1. reaction Ru(C2H5)Cp(CO)2* + O* → Ru(C2H4)Cp(CO)2* + OH* on Ru(10-15) precovered with 5.9 O per nm², lateral cell area: 1.69 nm²: r²SCAN+rVV10//rev-vdW-DF2 (remark: the same calculation in rev-vdW-DF2 missed its lab check on clean surfaces' barriers; the layer rearranges into a higher form than its reference, and a lower one may exist; the search may have missed a lower arrangement of the layer) activation barrier from reactants adsorbed at infinite separation 2.10 eV